Computed values

DSH gives ordered InP$_{0.5}$As$_{0.5}$ in P3m1 a computed largest energy gap near the Fermi level of 0.873 eV and a computed energy gap between occupied and unoccupied states of 0.873 eV.

r²SCAN+rVV10 gives Nb$_{2}$Ir$_{2}$GaBi in I$\bar{4}$2d a volume of 19.4 Å³ per atom.

GGA-PBEsol predicts that the Sc$_{4}$ZrRu$_{5}$ (1 1 0) surface in P4/mmm (thickness t = 9.0 Å) has an electronic density of states near the Fermi level (within about 0.2 eV) of 1.006 states/eV per atom.

TM predicts that the (10-10) surface of MgZn5Se4Te2 in P31m (18.5 Å film) has an ionization potential (IP) of 5.56 eV.